Relaxed structures from a DFT study of interstitial Cu at the Cd core of the Frank partial of interstitial type in CdTe (F-43m)

They can include metastable forms and reference structures, such as a clean host or a free molecule. Learned potentials proposed many of the starting structures, and made any amorphous part.

The defect in the dipole's cell (Cd312CuTe312, charge +2, net moment 1 μB), relaxed in r2SCAN:
625
Lattice="24.1519 -24.6526 0.0031 23.9229 24.6526 -0.1369 0 0 18.5481" pbc="T T T"
Cd 36.133 -7.989 -0.05
Te 28.163 -4.231 -0.051
Cd 30.899 -3.39 -0.054
Te 31.065 -0.496 -0.06
Te 22.652 -0.445 -0.054
Cd 25.373 0.461 -0.062
Te 25.317 3.313 -0.071
Cd 28.026 4.243 -0.079
Cd 35.878 5.111 -0.085
Te 19.867 7.138 -0.068
Te 28.048 7.095 -0.095
Cd 22.588 8.012 -0.081
Cd 30.709 8.134 -0.103
Cd 38.514 9.312 -0.122
Te 22.678 10.863 -0.094
Te 30.767 10.996 -0.115
Te 14.637 11.64 -0.063
Cd 25.369 11.796 -0.105
Cd 17.412 12.195 -0.073
Cd 33.302 12.332 -0.113
Te 17.383 15.033 -0.085
Cd 28.08 15.633 -0.122
Te 27.924 -15.616 -0.028
Cd 30.615 -14.767 -0.026
Te 14.698 -12.517 0.015
Te 30.628 -11.947 -0.035
Te 22.645 -11.826 -0.028
Cd 33.396 -11.359 -0.037
Cd 17.27 -11.248 -0.007
Cd 25.314 -10.841 -0.034
Te 9.515 -9.486 0.009
Te 33.356 -8.498 -0.048
Te 17.373 -8.407 -0.009
Cd 12.063 -8.162 0.028
Te 25.367 -7.998 -0.039
Cd 19.951 -7.16 -0.027
Cd 28.069 -7.089 -0.044
Cd 6.767 -5.106 0.017
Te 36.064 -5.098 -0.034
Te 19.985 -4.3 -0.029
Cd 22.659 -3.303 -0.043
Te 6.703 -2.287 0.002
Cd 17.064 0.308 -0.036
Cd 33.8 0.487 -0.04
Te 17.022 3.323 0.012
Cd 19.746 4.254 -0.045
Te 11.858 8.552 0.018
Cd 14.696 8.766 -0.041
Te 12.232 -5.338 0.052
Cd 11.825 5.793 0.293
Cd 37.547 1.599 1.247
Cd 40.402 -1.399 2.013
Te 8.065 1.552 2.007
Te 43.024 -2.348 2.142
Cd 13.669 -1.043 2.092
Cd 39.872 5.683 2.147
Te 40.202 -5.751 2.204
Cd 42.974 -5.165 2.192
Te 16.019 -4.683 2.237
Cd 8.053 -1.245 2.229
Te 26.812 -0.453 2.244
Cd 29.54 0.439 2.211
Te 40.247 1.375 2.174
Cd 5.363 2.389 2.179
Cd 45.499 2.391 2.155
Te 29.452 3.303 2.229
Te 12.864 4.104 2.231
Cd 32.118 4.327 2.211
Te 37.358 4.305 2.17
Te 23.965 7.078 2.237
Te 32.11 7.209 2.208
Cd 26.663 8.023 2.224
Cd 34.581 8.68 2.202
Te 26.731 10.87 2.213
Te 18.644 11.08 2.241
Te 34.703 11.518 2.199
Cd 21.375 11.859 2.227
Cd 29.392 11.902 2.205
Te 21.413 14.697 2.21
Te 29.459 14.752 2.194
Cd 24.104 15.599 2.203
Cd 32.047 15.96 2.195
Cd 16.082 16.069 2.222
Te 24.104 18.433 2.187
Cd 26.759 19.414 2.185
Cd 24.114 23.22 2.169
Te 24.197 -23.262 2.282
Te 21.382 -19.45 2.301
Cd 24.012 -18.42 2.295
Te 15.999 -16.141 2.31
Te 31.923 -15.753 2.279
Te 23.965 -15.595 2.293
Cd 18.59 -14.93 2.302
Cd 26.625 -14.622 2.284
Te 34.691 -12.356 2.302
Te 18.658 -12.095 2.303
Cd 13.3 -11.752 2.343
Te 26.651 -11.79 2.284
Cd 21.269 -10.935 2.289
Cd 29.351 -10.907 2.279
Te 37.436 -9.062 2.258
Te 21.325 -8.086 2.286
Te 29.408 -8.063 2.273
Cd 15.956 -7.539 2.28
Cd 32.159 -7.314 2.261
Cd 23.993 -7.08 2.277
Te 8.226 -5.864 2.311
Te 32.238 -4.421 2.26
Te 24.056 -4.228 2.268
Cd 35.019 -3.726 2.265
Cd 18.575 -3.398 2.29
Cd 26.758 -3.31 2.258
Te 2.825 -2.403 2.324
Te 35.309 -0.683 2.295
Te 18.523 -0.513 2.285
Cd 21.226 0.471 2.26
Te 21.171 3.332 2.27
Cd 23.903 4.227 2.251
Cd 15.651 4.584 2.255
Te 5.046 5.203 2.271
Cd 7.694 6.09 2.277
Te 15.841 7.504 2.266
Cd 18.592 8.218 2.252
Cd 13.347 12.718 2.257
Te 13.438 -8.918 2.364
Cd 10.803 -4.602 2.364
Cd 10.538 9.468 2.368
Te 10.87 -1.765 2.454
Cd 33.564 0.451 4.394
Cd 11.78 5.463 4.44
Te 39.091 -2.018 4.48
Cd 44.338 -1.42 4.454
Te 3.999 1.437 4.485
Te 44.231 1.388 4.459
Cd 41.59 2.315 4.456
Cd 8.96 2.356 4.537
Te 33.529 3.351 4.539
Cd 28.032 4.241 4.544
Cd 35.892 4.992 4.481
Te 41.352 5.09 4.476
Te 28.051 7.093 4.54
Te 35.998 7.846 4.497
Cd 30.715 8.127 4.528
Cd 38.511 9.258 4.489
Te 22.682 10.862 4.545
Te 30.767 10.991 4.523
Cd 25.373 11.799 4.532
Cd 33.304 12.325 4.515
Te 25.429 14.642 4.519
Te 17.364 15.008 4.533
Cd 28.091 15.644 4.512
Cd 20.117 15.686 4.526
Te 20.123 18.51 4.499
Te 28.106 18.483 4.494
Cd 22.807 19.413 4.502
Te 22.816 22.245 4.473
Cd 25.508 -22.244 4.552
Te 25.294 -19.42 4.604
Cd 20.066 -18.526 4.615
Cd 27.934 -18.445 4.593
Te 19.999 -15.718 4.622
Te 27.921 -15.623 4.594
Cd 30.607 -14.766 4.577
Cd 22.634 -14.657 4.611
Te 14.713 -12.56 4.638
Te 30.631 -11.944 4.593
Te 22.637 -11.826 4.611
Cd 33.391 -11.319 4.614
Cd 17.263 -11.239 4.609
Cd 25.308 -10.851 4.602
Te 33.364 -8.467 4.587
Te 17.354 -8.395 4.594
Te 25.354 -8.009 4.597
Cd 36.145 -7.976 4.569
Cd 19.945 -7.179 4.602
Cd 28.055 -7.11 4.589
Cd 6.798 -5.075 4.606
Te 36.095 -5.071 4.568
Cd 38.909 -4.841 4.565
Te 19.992 -4.319 4.588
Te 28.126 -4.254 4.581
Cd 14.698 -3.931 4.626
Cd 30.863 -3.45 4.566
Cd 22.661 -3.307 4.581
Te 6.825 -2.246 4.574
Cd 4.141 -1.382 4.613
Te 22.657 -0.45 4.568
Te 30.912 -0.549 4.554
Cd 17.11 0.402 4.61
Cd 25.376 0.459 4.557
Te 25.323 3.311 4.566
Te 16.976 3.359 4.572
Cd 19.727 4.251 4.58
Te 8.972 5.162 4.6
Te 19.866 7.136 4.571
Cd 22.589 8.009 4.557
Te 11.84 8.31 4.62
Cd 14.647 8.727 4.57
Te 14.602 11.597 4.578
Cd 17.377 12.166 4.552
Te 9.513 -9.491 4.654
Cd 12.035 -8.115 4.678
Te 14.586 -1.074 4.679
Te 12.144 -5.283 4.751
Te 11.704 1.755 4.935
Cd 37 -0.235 5.044
Cd 11.542 -1.102 5.082
Cd 45.544 2.374 6.749
Cd 43.012 -5.197 6.839
Te 43.155 -2.386 6.821
Cd 40.557 -1.441 6.818
Te 7.666 1.392 6.803
Te 40.469 1.354 6.84
Cd 39.96 5.752 6.822
Te 32.109 7.189 6.845
Cd 34.584 8.655 6.803
Te 34.706 11.496 6.822
Cd 29.389 11.9 6.837
Te 21.41 14.696 6.846
Te 29.45 14.749 6.833
Cd 24.103 15.599 6.834
Cd 32.03 15.972 6.825
Te 24.114 18.434 6.814
Cd 26.773 19.419 6.808
Cd 24.125 23.234 6.771
Te 24.261 -23.246 6.887
Te 21.376 -19.467 6.928
Te 29.2 -19.404 6.924
Cd 24.004 -18.438 6.918
Te 31.905 -15.712 6.909
Te 23.96 -15.613 6.924
Cd 18.603 -14.895 6.937
Cd 26.625 -14.655 6.919
Te 34.691 -12.401 6.91
Te 18.648 -12.065 6.935
Cd 13.303 -11.777 6.945
Te 26.628 -11.823 6.919
Cd 29.328 -10.963 6.916
Cd 21.267 -10.928 6.93
Te 37.429 -9.063 6.889
Te 21.315 -8.081 6.925
Te 29.355 -8.121 6.911
Cd 15.983 -7.604 6.938
Cd 32.101 -7.405 6.914
Cd 23.985 -7.081 6.913
Te 40.246 -5.811 6.86
Te 16.102 -4.754 6.924
Te 32.122 -4.528 6.901
Te 24.035 -4.229 6.907
Cd 34.907 -3.969 6.915
Cd 18.618 -3.386 6.906
Cd 26.738 -3.319 6.897
Te 2.845 -2.395 6.91
Te 34.79 -0.984 6.928
Te 18.563 -0.508 6.905
Te 26.773 -0.462 6.888
Cd 29.488 0.446 6.867
Cd 21.252 0.474 6.888
Cd 5.062 2.438 6.886
Te 21.163 3.336 6.897
Te 29.434 3.302 6.873
Cd 23.895 4.227 6.88
Cd 32.104 4.304 6.86
Te 37.375 4.497 6.854
Cd 7.711 6.147 6.906
Te 23.967 7.077 6.874
Te 15.816 7.487 6.902
Cd 26.664 8.021 6.858
Cd 18.585 8.214 6.887
Cd 10.539 9.403 6.908
Te 26.729 10.868 6.851
Te 18.633 11.074 6.872
Cd 21.368 11.855 6.86
Cd 13.337 12.718 6.896
Cd 16.087 16.011 6.861
Te 16.006 -16.088 6.961
Te 13.45 -8.945 6.968
Te 8.165 -5.853 6.956
Cd 8.07 -1.42 6.962
Cd 15.909 4.532 6.963
Cd 10.698 -4.528 7.085
Cd 37.692 1.735 7.132
Te 12.981 4.715 7.096
Te 10.747 -1.759 7.6
Te 12.009 2.135 7.641
Te 14.547 -0.915 8.817
Cd 9.209 2.519 8.806
Cd 36.779 -0.333 9.038
Te 39.005 -2.083 9.089
Cd 44.431 -1.434 9.143
Te 44.355 1.374 9.108
Te 41.394 5.048 9.134
Cd 35.814 5.106 9.136
Cd 38.503 9.307 9.131
Cd 33.302 12.329 9.127
Cd 28.075 15.634 9.15
Te 28.071 18.47 9.141
Cd 22.834 19.408 9.14
Te 22.899 22.238 9.117
Te 25.276 -19.416 9.243
Cd 27.917 -18.444 9.243
Te 27.919 -15.625 9.244
Cd 30.611 -14.779 9.247
Cd 22.642 -14.664 9.244
Te 30.623 -11.959 9.238
Te 22.635 -11.834 9.245
Cd 33.393 -11.378 9.235
Cd 25.304 -10.858 9.238
Te 33.354 -8.518 9.225
Te 25.34 -8.017 9.233
Cd 36.133 -8.02 9.221
Cd 19.946 -7.164 9.244
Cd 28.04 -7.125 9.228
Te 36.082 -5.127 9.235
Cd 38.902 -4.901 9.181
Te 19.978 -4.304 9.243
Te 28.1 -4.27 9.221
Cd 14.678 -3.758 9.155
Cd 30.834 -3.474 9.224
Cd 22.651 -3.308 9.23
Te 30.829 -0.569 9.216
Te 22.64 -0.451 9.22
Cd 17.067 0.305 9.236
Cd 25.358 0.457 9.213
Te 3.914 1.421 9.233
Cd 41.729 2.262 9.194
Te 25.309 3.309 9.203
Te 33.536 3.338 9.188
Cd 28.015 4.24 9.19
Cd 19.746 4.252 9.228
Te 9.051 5.259 9.217
Te 19.865 7.137 9.206
Te 28.046 7.091 9.178
Te 35.968 7.927 9.164
Cd 22.587 8.011 9.191
Cd 30.708 8.128 9.153
Cd 14.694 8.761 9.233
Te 22.674 10.863 9.182
Te 30.767 10.991 9.154
Te 14.636 11.634 9.209
Cd 25.365 11.796 9.168
Cd 17.413 12.181 9.198
Te 25.414 14.638 9.158
Te 17.386 15.017 9.184
Cd 20.138 15.696 9.173
Te 20.146 18.519 9.164
Cd 25.433 -22.24 9.253
Cd 20.09 -18.523 9.253
Te 20.004 -15.718 9.252
Te 14.69 -12.519 9.284
Cd 17.263 -11.251 9.262
Te 9.516 -9.489 9.271
Te 17.367 -8.409 9.263
Cd 12.064 -8.165 9.292
Te 12.233 -5.34 9.321
Cd 6.764 -5.106 9.289
Te 6.696 -2.287 9.277
Cd 4.032 -1.4 9.268
Cd 33.469 0.413 9.302
Te 17.022 3.32 9.286
Te 11.855 8.551 9.29
Cd 11.822 5.792 9.565
Cd 37.814 2.029 10.087
Te 8.063 1.551 11.282
Te 43.07 -2.341 11.433
Cd 40.458 -1.376 11.398
Cd 13.669 -1.034 11.362
Te 40.267 1.414 11.441
Cd 39.988 5.786 11.441
Cd 34.523 8.729 11.45
Te 29.192 -19.454 11.548
Te 37.436 -9.077 11.535
Te 29.37 -8.1 11.547
Cd 32.122 -7.385 11.54
Te 40.232 -5.81 11.504
Cd 42.989 -5.159 11.474
Te 16.018 -4.68 11.511
Te 32.158 -4.502 11.533
Te 24.038 -4.234 11.546
Cd 34.926 -3.831 11.522
Cd 26.738 -3.323 11.544
Cd 8.053 -1.247 11.502
Te 35.037 -0.863 11.492
Te 26.765 -0.465 11.54
Cd 29.473 0.441 11.55
Cd 21.228 0.469 11.541
Cd 5.36 2.386 11.455
Cd 45.519 2.388 11.462
Te 21.169 3.331 11.545
Te 29.428 3.302 11.513
Te 12.862 4.106 11.505
Cd 23.9 4.225 11.528
Cd 32.089 4.321 11.48
Te 37.387 4.487 11.515
Cd 15.65 4.583 11.529
Te 23.962 7.076 11.511
Te 32.092 7.205 11.484
Te 15.841 7.504 11.54
Cd 26.659 8.024 11.495
Cd 18.591 8.218 11.527
Te 26.73 10.87 11.485
Te 18.641 11.08 11.521
Te 34.685 11.555 11.465
Cd 21.372 11.859 11.505
Cd 29.391 11.905 11.47
Cd 13.342 12.705 11.532
Te 21.411 14.698 11.497
Te 29.459 14.754 11.464
Cd 24.103 15.599 11.482
Cd 16.091 16.015 11.508
Cd 32.049 15.96 11.457
Te 24.103 18.433 11.472
Cd 26.759 19.413 11.464
Cd 24.109 23.214 11.472
Te 24.212 -23.267 11.572
Te 21.39 -19.454 11.576
Cd 24.021 -18.427 11.569
Te 16.011 -16.067 11.582
Te 31.919 -15.759 11.555
Te 23.961 -15.603 11.567
Cd 18.623 -14.9 11.575
Cd 26.621 -14.638 11.558
Te 34.686 -12.365 11.579
Te 18.658 -12.072 11.578
Te 26.634 -11.808 11.558
Cd 13.298 -11.742 11.608
Cd 21.273 -10.927 11.564
Cd 29.335 -10.94 11.554
Te 13.436 -8.91 11.635
Te 21.318 -8.082 11.561
Cd 15.956 -7.535 11.553
Cd 23.986 -7.085 11.555
Te 8.228 -5.863 11.579
Cd 10.806 -4.603 11.634
Cd 18.575 -3.398 11.566
Te 2.824 -2.405 11.609
Te 18.525 -0.513 11.561
Cd 7.689 6.085 11.55
Cd 10.534 9.46 11.643
Te 10.871 -1.764 11.725
Cd 37.438 2.42 13.701
Cd 11.778 5.464 13.715
Cd 25.513 -22.243 13.845
Cd 36.136 -7.99 13.844
Te 36.076 -5.096 13.83
Cd 38.89 -4.876 13.824
Te 6.829 -2.249 13.849
Te 39.068 -2.061 13.754
Cd 44.311 -1.435 13.793
Te 30.925 -0.548 13.847
Te 4.003 1.436 13.767
Te 44.223 1.381 13.751
Cd 41.605 2.34 13.766
Cd 8.961 2.356 13.811
Te 25.317 3.311 13.847
Te 33.519 3.348 13.81
Te 16.975 3.361 13.847
Cd 28.021 4.244 13.835
Te 41.394 5.115 13.771
Cd 35.685 5.213 13.833
Te 19.865 7.137 13.847
Te 28.041 7.095 13.816
Cd 22.589 8.01 13.832
Te 35.962 7.983 13.772
Cd 30.698 8.139 13.802
Cd 14.647 8.727 13.845
Cd 38.547 9.302 13.781
Te 22.684 10.862 13.82
Te 30.762 11 13.793
Cd 25.374 11.799 13.806
Cd 17.378 12.165 13.837
Cd 33.291 12.347 13.79
Te 25.433 14.642 13.794
Te 17.364 15.006 13.837
Cd 28.095 15.644 13.785
Cd 20.112 15.7 13.81
Te 20.116 18.527 13.797
Te 28.111 18.483 13.771
Cd 22.804 19.415 13.787
Te 22.797 22.248 13.774
Te 25.296 -19.42 13.884
Cd 20.115 -18.509 13.901
Cd 27.936 -18.447 13.87
Te 20.011 -15.706 13.899
Te 27.918 -15.626 13.872
Cd 30.605 -14.773 13.855
Cd 22.647 -14.649 13.887
Te 14.705 -12.524 13.917
Te 30.625 -11.952 13.871
Te 22.64 -11.82 13.886
Cd 33.386 -11.332 13.894
Cd 17.267 -11.225 13.889
Cd 25.311 -10.848 13.879
Te 9.509 -9.473 13.926
Te 33.355 -8.483 13.868
Te 17.353 -8.382 13.872
Te 25.352 -8.006 13.874
Cd 19.947 -7.174 13.883
Cd 28.053 -7.11 13.868
Cd 6.804 -5.079 13.88
Te 19.992 -4.314 13.867
Te 28.121 -4.254 13.861
Cd 14.7 -3.928 13.901
Cd 30.859 -3.454 13.854
Cd 22.662 -3.306 13.867
Cd 4.146 -1.383 13.894
Te 14.587 -1.072 13.95
Te 22.657 -0.449 13.856
Cd 36.972 -0.225 13.891
Cd 17.111 0.404 13.885
Cd 33.607 0.395 13.891
Cd 25.375 0.459 13.87
Cd 19.727 4.253 13.855
Te 8.97 5.162 13.874
Te 11.839 8.31 13.896
Te 14.601 11.597 13.856
Cd 12.037 -8.11 13.953
Te 12.145 -5.279 14.024
Te 11.705 1.757 14.208
Cd 11.544 -1.101 14.353
Te 37.38 4.494 16.048
Cd 42.975 -5.153 16.116
Te 43.015 -2.338 16.12
Te 7.67 1.392 16.079
Te 40.309 1.397 16.073
Cd 45.523 2.371 16.052
Te 29.44 3.301 16.149
Cd 32.094 4.33 16.142
Cd 39.972 5.767 16.106
Te 23.966 7.08 16.149
Te 32.098 7.212 16.116
Cd 26.662 8.025 16.138
Cd 34.545 8.712 16.118
Te 26.731 10.871 16.125
Te 34.691 11.541 16.105
Cd 21.37 11.858 16.135
Cd 29.39 11.904 16.116
Te 21.413 14.699 16.121
Te 29.454 14.751 16.108
Cd 24.106 15.6 16.109
Cd 32.034 15.973 16.109
Te 24.117 18.435 16.094
Cd 26.776 19.419 16.085
Cd 24.125 23.238 16.059
Te 24.246 -23.242 16.17
Te 21.388 -19.465 16.219
Te 29.203 -19.401 16.201
Cd 24.014 -18.431 16.201
Te 16.014 -16.076 16.243
Te 31.906 -15.711 16.187
Te 23.965 -15.606 16.203
Cd 18.614 -14.887 16.216
Cd 26.629 -14.646 16.196
Te 34.692 -12.399 16.191
Te 18.654 -12.057 16.21
Cd 13.302 -11.762 16.237
Te 26.635 -11.813 16.196
Cd 21.274 -10.921 16.207
Cd 29.335 -10.946 16.191
Te 37.422 -9.057 16.17
Te 13.448 -8.932 16.248
Te 21.325 -8.073 16.202
Te 29.371 -8.103 16.186
Cd 15.984 -7.597 16.219
Cd 32.116 -7.369 16.188
Cd 23.995 -7.071 16.194
Te 8.169 -5.852 16.233
Te 40.211 -5.777 16.158
Te 16.101 -4.748 16.202
Te 32.16 -4.493 16.174
Te 24.053 -4.219 16.188
Cd 34.946 -3.905 16.174
Cd 18.618 -3.382 16.185
Cd 26.759 -3.305 16.188
Te 2.842 -2.394 16.188
Cd 8.076 -1.42 16.235
Cd 40.381 -1.404 16.181
Te 35.093 -0.94 16.154
Te 18.561 -0.505 16.183
Te 26.824 -0.449 16.18
Cd 29.561 0.438 16.201
Cd 21.248 0.476 16.17
Cd 5.069 2.442 16.164
Te 21.162 3.338 16.173
Cd 23.894 4.23 16.162
Cd 15.909 4.535 16.238
Cd 7.714 6.149 16.182
Te 15.817 7.489 16.177
Cd 18.586 8.216 16.164
Cd 10.54 9.405 16.186
Te 18.636 11.076 16.154
Cd 13.338 12.726 16.172
Cd 16.074 16.045 16.154
Cd 10.701 -4.527 16.36
Te 12.981 4.717 16.37
Te 10.753 -1.757 16.873
Te 12.012 2.136 16.914
Cd 37.621 1.76 16.973
Te 14.545 -0.912 18.095
Cd 9.214 2.52 18.081
Cu 36.607 -0.265 18.239
Cd 38.875 -4.733 18.441
Cd 14.675 -3.755 18.433
Te 38.704 -1.918 18.382
Cd 44.39 -1.428 18.404
Te 44.278 1.381 18.379
Cd 41.618 2.227 18.42
Te 33.56 3.395 18.436
Te 41.38 5.031 18.411
Te 35.985 7.933 18.411
Te 25.42 14.638 18.431
Cd 20.135 15.709 18.44
Te 20.132 18.531 18.423
Te 28.076 18.469 18.415
Cd 22.822 19.414 18.411
Te 22.861 22.245 18.384
Cd 25.436 -22.233 18.525
Te 25.283 -19.409 18.524
Cd 20.068 -18.527 18.531
Cd 27.923 -18.435 18.52
Te 20.003 -15.719 18.53
Cd 22.639 -14.659 18.521
Cd 4.041 -1.396 18.538
Te 3.915 1.424 18.507
Te 9.055 5.26 18.492
